{"compound": "melt-quenched amorphous InGaZnO4 (quench rate 270 K/ps)", "system": "In atom (with a share of the trapped electrons; neighbours O at 2.10, 2.24 and 2.25 Å; nearest metal Zn at 3.02 Å; 3.65 Å from the defect) at interstitial H (charge -1; as a hydroxyl; nearest metals Zn at 2.2 Å, Zn at 2.3 Å, In at 2.5 Å, In at 2.6 Å and In at 2.7 Å)", "method": "LAK on r2SCAN geometries", "remark": "such values missed their lab check, which had only other elements; a learned potential made the glass; metals trap two of the electrons, and in HSE06 such forms are almost never as stable as charge +1; includes a lasting rearrangement of the glass", "¹¹⁵In nuclear quadrupole coupling constant (C_Q) [MHz]": -368, "asymmetry parameter of the nuclear quadrupole interaction": 0.13}